Simulation summary

| crystal | space group | functional | ⟨ω_p⟩ [eV] |
|---|---|---|---|
| Pt6TaHf | P63/mmc, hexagonal | r²SCAN, from the Fermi surface | 2.43 |